Si<sub>2</sub>Cl<sub>6</sub> adsorbed on the Si-terminated CoSi<sub>2</sub>(111) surface pre-covered by 8.1 Cl nm⁻² (1.12 nm² cell) was studied in rev-vdW-DF2 (remark: the surface itself rearranges), where its d_Cl–Si of the adsorbed species equals 2.05 Å and its adsorbate Si–Si bond length equals 2.34 Å.